Computed values

ordered Rb$_{0.5}$Li$_{0.5}$Cl [No. 129]; HISS (remark: doubtful: the cell is unstable against strain in DFT); elastic stiffness coefficient c$_{11}$: 26.95 GPa; elastic stiffness coefficient c$_{12}$: 34.21 GPa; elastic stiffness coefficient c$_{13}$: 5.91 GPa; elastic stiffness coefficient c$_{33}$: 38.29 GPa; elastic stiffness coefficient c$_{44}$: 6.52 GPa
In$_{2}$ZrF$_{6}$ [No. 12], (010) face, d$_{slab}$ = 7.7 Å; HSE06 hybrid DFT; electron affinity χ: 3.0 eV
TaNbCo$_{3}$Al$_{3}$ [No. 99], neutral Ta$_{Nb}$, cell size N$_{atoms}$ = 32; r2SCAN meta-GGA; mean radial displacement of the defect's first coordination shell (positive outward): -0.005 angstrom; maximum change in position of a host atom: 0.019 angstrom
alpha-cristobalite SiO$_{2}$; HSE06+SOC; computed largest spacing between adjacent energy levels near the Fermi level: 7.428 eV; computed electronic gap between occupied and empty levels: 7.428 eV; vs measured: SiO2 (phase not stated): band gap = 9.0 eV (indirect)
Sr2Pd4P3Sb [P-4m2], neutral H interstitial, 30-atom cell; r2SCAN meta-GGA; density of electronic states g(E) within roughly 0.4 eV on either side of the Fermi level: 0.430 states/eV per atom
Ga7P6As [R3m], neutral Ga-on-P antisite (site 1 of 6), 42-atom cell; r2SCAN meta-GGA; mean radial displacement of the defect's first coordination shell (positive outward): 0.064 angstrom; maximum change in position of a host atom: 0.105 angstrom
ZrV$_{2}$ [No. 194], (10$\bar{1}$0) face, d$_{slab}$ = 8.9 Å; DFT (PBEsol); density of electronic states g(E) within roughly 0.2 eV on either side of the Fermi level: 1.467 states/eV per atom
Ta$_{2}$O$_{5}$ [No. 65], Bi$_{Ta}$, doped with 8.33% bismuth; HSE06 hybrid DFT; a-axis length: 3.851 angstrom; b lattice parameter: 13.08 angstrom; cell length c: 3.858 angstrom; average distance from the dopant site to its 6 nearest neighbors: 2.056 angstrom; volume change per atom: 1.102 %
Cs$_{2}$CaCl$_{2}$I$_{2}$ [No. 139], (100) face, d$_{slab}$ = 5.4 Å; r2SCAN+D4; surface energy σ: 0.2 J m⁻²
Sn$_{6}$S$_{5}$ [No. 12]; DFT (PBEsol); E$_{f}$: -0.4 eV/atom
Pd$_{2}$Au [No. 15], (001) face, d$_{slab}$ = 11.6 Å; DFT (PBEsol); surface energy σ: 1.4 J m⁻²
Ni$_{5}$Pt$_{4}$ [No. 139]; PET-OMat-S (machine-learned potential); atomic volume: 13 Å3/atom
ordered In$_{0.5}$Ga$_{0.5}$S$_{0.125}$Se$_{0.875}$ [No. 1], neutral S$_{Se}$ (site 1 of 7), vs. pure elements, 32 atoms/cell; r2SCAN+rVV10 (remark: doubtful: it includes the strain energy of another functional's geometry); formation energy: -0.1 eV
ordered MoSe$_{1.8}$Te$_{0.2}$ [No. 8], isolated sheet, 2L; r2SCAN+D3(BJ) (remark: doubtful); IP: 5.5 eV
Mg$_{2}$Cr$_{2}$O$_{7}$ [No. 12]; DFT (PBEsol) (remark: doubtful); electron band mass: 1.92 m₀
Cr4GeC2As [P-6m2], (11-20) surface, 4.4 Å film; DFT (PBEsol); surface energy σ: 2.3 J m⁻²
ordered Tl$_{2}$CSe$_{2.5}$S$_{0.5}$ [No. 1]; r2SCAN meta-GGA; m$_{h}$* (harmonic average over directions): 1.060 m₀; energy of mixing ΔE$_{mix}$ (reference states: Tl$_{2}$CS$_{3}$ and Tl$_{2}$CSe$_{3}$, both in space group C2/c): -1.859 meV/atom
NiSbAs [No. 31], (010) face, d$_{slab}$ = 9.8 Å; DFT (PBEsol) (remark: doubtful); WF: 4.5 eV
ordered MgMnTe$_{1.5}$Se$_{0.5}$ [No. 42]; DFT (PBEsol) (remark: not the ground state); compression modulus: 43 GPa
ordered HfS$_{0.75}$SeTe$_{0.25}$ [No. 6], neutral Li$_{i}$, cell size N$_{atoms}$ = 24; r2SCAN+D3(BJ); maximum change in position of a host atom: 0.116 angstrom
full-Heusler MnCo$_{2}$Ge, Cd$_{Mn}$, doped with 25% cadmium; r2SCAN meta-GGA; density of electronic states g(E) within roughly 0.4 eV on either side of the Fermi level: 0.509 states/eV per atom; spin polarisation in the vicinity of the Fermi level: 16.34 %; net magnetic moment of the simulation cell (spin only): 15.7 μB; largest local spin magnetic moment μ$_{spin}$: 3.181 μB
KNbO$_{3}$ [No. 99], Cr$_{Nb}$, doped with 25% chromium; Hartree-Fock; net magnetic moment of the simulation cell (spin only): 1 μB; largest local spin magnetic moment μ$_{spin}$: 1.784 μB
Al4P3As [Amm2], neutral As vacancy, 32-atom cell; HSE06 hybrid DFT (remark: doubtful); computed electronic gap between occupied and empty levels: 0.354 eV
NaLiZnO$_{2}$ [No. 12], (100) face, d$_{slab}$ = 15.8 Å; HSE06 hybrid DFT; computed band gap E$_{g}$: 3.4 eV